First-principles data

PBEsol predicts that MnFe₅Co₆ [Cmmm] (remark: doubtful) has a volume of 11 Å³/atom.